According to r2SCAN+D3(BJ), neutral S<sub>Cl</sub> in AlSCl (space group P2<sub>1</sub>/m) (48-atom cell) has a total spin moment m<sub>s</sub> of the cell of 1 Bohr magnetons and a largest local spin magnetic moment μ<sub>spin</sub> of 0.555 Bohr magnetons.
At the GLLB-SC level, SiGeS<sub>2</sub>Se<sub>2</sub> (space group P2<sub>1</sub>) shows an electron band mass of 1.12 m0.
At the r²SCAN level, the (010) facet of Ga<sub>3</sub>NAsSb (space group Imm2) (7.8 Å film) (remark: doubtful: the k-mesh, or the interpolation on it, may be too coarse) shows a density of electronic states g(E) within roughly 0.2 eV on either side of the Fermi level of 0.141 states/eV per atom.
According to TPSS, neutral V<sub>Sb</sub> in ordered GaAs<sub>0.6</sub>Sb<sub>0.4</sub> (space group I-4m2) (30-atom cell, from the pure elements) (remark: doubtful: it includes the strain energy of another functional's geometry) has a defect formation energy of 2.35 eV.